cubic LiRuRhSn (#216); r2SCAN+rVV10; D_calc: 9.47 g cm⁻³; ΔE vs. competing phases: 159 meV per atom; cohesive energy: 4.64 eV per atom; total DOS at the Fermi energy: 0.85 per eV per atom
rhombohedral Rh3InSnS2 (#166), spin-paired calculation; HSE06; calculated energy band gap: 0.52 eV